DFT results

crystal; symmetry; functional; remark; result
Ni₂FeNbO₆; R3, no. 146; r2SCAN+U; -; net magnetization 0.00 μB/atom
Ba₂RhIrSn₄; Amm2, no. 38; r2SCAN meta-GGA; metallic, and in good metals electrons carry most of the heat; "Pugh's ratio B/G 2.23; compressional wave velocity 3.51 km/s; shear-wave speed cs 1.86 km/s; average sound speed v_avg 2.08 km/s; Debye temperature θD 206 K; theoretical minimum κL 0.45 W/mK"
ZrPd₆Sb; P4/mmm, no. 123; r2SCAN meta-GGA; -; "Zr 4d orbital occupancy per atom 2.7; EF-referenced center of mass of the occupied Zr 4d partial DOS -3.38 eV; Pd 4d orbital occupancy per atom 9.3; EF-referenced center of mass of the occupied Pd 4d partial DOS -3.23 eV; Sb 5s orbital occupancy per atom 1.6; EF-referenced center of mass of the occupied Sb 5s partial DOS -10.14 eV"
Na₂Ti(OH)₆; R3̄, no. 148; r2SCAN+rVV10; -; calculated VBM–CBM gap 3.78 eV
PdAs₂O₆; P3̄1m, no. 162; GW (G₀W₀@r2SCAN); -; calculated VBM–CBM gap 3.12 eV
LaRhIrGa₂; P4/nmm, no. 129; r2SCAN meta-GGA; -; "La 5d orbital occupancy per atom 1.9; EF-referenced center of mass of the occupied La 5d partial DOS -2.92 eV; La 4f orbital occupancy per atom 0.2; EF-referenced center of mass of the occupied La 4f partial DOS -1.95 eV; Rh 4d orbital occupancy per atom 8.4; EF-referenced center of mass of the occupied Rh 4d partial DOS -2.49 eV"
cubic Cs₂AgSbBr₆; -; r2SCAN+rVV10 shifted to the HSE06 gap; -; "static refractive index n(0) 2.27; high-frequency relative permittivity 5.15; optical constant n at 589 nm 2.59; direct absorption edge (α = 1 μm⁻¹) 2.67 eV; calculated absorption threshold measured from the band-gap energy 1.18 eV; direct absorption edge (α = 10 μm⁻¹) 2.67 eV"
MnCo₂InN; P4/mmm, no. 123; r2SCAN meta-GGA; -; "11 component of the elastic stiffness tensor in Voigt notation 281 GPa; 12 component of the elastic stiffness tensor in Voigt notation 142 GPa; 13 component of the elastic stiffness tensor in Voigt notation 96.8 GPa; 33 component of the elastic stiffness tensor in Voigt notation 373 GPa; 44 component of the elastic stiffness tensor in Voigt notation 63.8 GPa; 66 component of the elastic stiffness tensor in Voigt notation 114 GPa"